First-principles data

1. Sn6AsTe3Se2 (space group No. 12): r2SCAN+rVV10 resistivity times mean free path along worst axis 29.7 ×10⁻¹⁶ Ω m²